{"compound": "O vacancy decorated with 2 H atoms near the amorphous HfO2/amorphous InGaZn4O7 interface", "system": "a-InGaZn4O7 side of interface 1, d = 0.6 Å", "method": "r²SCAN", "remark": "one site in one model; a nearby site is lower; a lower state of another sort isn't counted; includes a wider rearrangement of the stack; a lower structure may be missing; the passivant doesn't stay bonded at the defect; not checked against measurements", "E_bind (>0 if bound) with respect to 2 separate H_i at 5.8 Å inside a-InGaZn4O7, EF at the a-InGaZn4O7 valence-band maximum [eV]": -0.04, "energy gained by binding 2 separate interstitial H atoms from 5.8 Å into a-InGaZn4O7 (positive if bound), EF at the middle of the a-InGaZn4O7 band gap [eV]": -0.04}